Simulation summary

Calculations on ZrYAs in #129 with DFT (PBEsol) yield a lowest optical phonon frequency at Γ (imaginary shown as negative) of 114.4 cm-1.